Simulation summary

Calculations on an ordered monolayer of the thiol C6H6S (R-SH → RS* + ½ H2, R = phenyl) on Ti(0001) (clean surface) (packing density 3.85 molecules/nm², 2 per supercell) with rev-vdW-DF2 (remark: r2SCAN+rVV10's magnetism here may be an artefact; a ring has leant over, and binds through its carbons; a packing with broken molecules is lower, so the layer may not last; without spin, though the layer may be magnetic) yield a mean molecule–substrate bond count of 12 per molecule, a mean C_ads–Ti_surf bond length of 2.34 Å and a mean S_ads–Ti_surf bond length of 2.49 Å.
Calculations on an ordered monolayer of the phosphonic acid C2H7O3P (R-PO(OH)2 → RPO3H* + H*, R = ethyl, H* on a surface anion) on bare (10-10)-oriented AlN surface (packing density 2.59 molecules/nm², 2 per supercell) with rev-vdW-DF2 (remark: protons moved, so the layer isn't quite the equation's product) yield a mean molecule–substrate bond count of 2 per molecule and a mean O_ads–Al_surf bond length of 1.76 Å.
With rev-vdW-DF2, we obtain for an ordered monolayer of the alkyne C8H6 (R-C≡CH → RCC* + ½ H2, R = phenyl) on bare Al(111) (4.15 molecules per nm², 2 per cell) a mean molecule–substrate bond count of 3 per molecule and a mean C_ads–Al_surf bond length of 2.09 Å.
Calculations on an ordered monolayer of the silanetriol C6H8O3Si (O-H* + R-Si(OH)3 → O-Si(OH)2R* + H2O, R = phenyl) on hydroxylated α-Al2O3(1-102) with 4.1 terminal and 4.1 bridging OH per nm² (packing density 4.11 molecules/nm², 2 per supercell) with rev-vdW-DF2 (remark: the silanes aren't cross-linked; protons moved, so the layer isn't quite the equation's product) yield a mean molecule–substrate bond count of 2 per molecule, a mean Si_ads–O_surf bond length of 1.64 Å and a mean O_ads–Al_surf bond length of 1.85 Å.